{"compound": "ScCrO3", "space_group": "Pnma", "system": "(001) surface, 10.0 Å film", "method": "r2SCAN+rVV10", "remark": "not the ground state; doubtful: it includes the strain energy of another functional's geometry", "surface energy [J/m2]": 2.17}
{"compound": "Ta2SnO6", "space_group": "No. 15", "system": "Cr-for-Ta substitution, 1 in 8", "method": "r2SCAN+rVV10", "remark": "doubtful: differences from other cells or methods may come from unequal k-meshes, smearings or other settings", "largest spin moment on one atom [μB]": 1.612}